Simulation summary

VGaF3 in Pm-3m, -2% biaxial strain in the (001) plane | DFT (r2SCAN) | mean atomic volume: 13.5 A^3/atom
In<sub>4</sub>SnTe<sub>4</sub> in #205 | DFT (r2SCAN) | mean atomic volume: 35.1 A^3/atom
MnFe<sub>2</sub>Co<sub>4</sub>Pt<sub>2</sub> in #156, -2% (0001) biaxial strain | MACE-MPA-0 (machine-learned potential) | mean atomic volume: 12.4 A^3/atom
TaNb<sub>2</sub>VN<sub>4</sub> in #25, +3% (001) biaxial strain | r²SCAN+rVV10 | mean atomic volume: 10.9 A^3/atom